DFT results

* zinc-blende InAs (F-43m): DFT-PBE cell parameter a 6.187 Å [expt.: a = 6.058 Å (298 K)]
* hcp Sc: revPBE+D3 cell parameter a 3.253 Å, lattice parameter c 5.047 Å [expt.: a = 3.309, c = 5.274 Å (hcp, 298 K)]